1. bixbyite In2O3, Mn incorporated on the In sublattice, charge state 0, S = 2, In site with 6 O neighbors at 2.19 Å on average, approximate C2 symmetry: HSE06 net spin on all the In atoms 0.03 electrons, net spin on all the Mn atoms 3.88 electrons, net spin on all the O atoms 0.09 electrons